First-principles data

Formula  Symmetry  Theory  Remark  ΔE_mix vs. R-3 CoTiO3 and R-3 CoSnO3 [meV/atom]
rhombohedral Co2TiSnO6  R3, #146  PBE+rVV10L  doubtful: it includes the strain energy of another functional's geometry  28.14